Computed values

Calculations on adsorbed CH3OH → adsorbed CH2OH + adsorbed H on Ru(10-15) bearing 1.2 adsorbed chd per nm² (1.69 nm² cell, chd: 1,3-cyclohexadiene) with harmonic transition-state theory on r²SCAN+rVV10//rev-vdW-DF2 (remark: the same calculation in rev-vdW-DF2 missed its lab check on clean surfaces' barriers) yield a log10 of the forward rate constant in s⁻¹ (200 °C) of 8.7, a log10 of the forward rate constant in s⁻¹ (300 °C) of 9.2, a log10 of the forward rate constant in s⁻¹ (400 °C) of 9.6 and a log10 of the backward rate constant in s⁻¹ (300 °C, per site at unit coverages) of 5.4.

With harmonic transition-state theory on RPBE//rev-vdW-DF2, we obtain for CHNH2* → CNH2* + H* on Pt(111) a log10 of the forward rate constant in s⁻¹ (200 °C) of 9.1, a log10 of the forward rate constant in s⁻¹ (300 °C) of 10.0, a log10 of the forward rate constant in s⁻¹ (400 °C) of 10.7 and a log10 of the backward rate constant in s⁻¹ (300 °C, per site at unit coverages) of 2.6.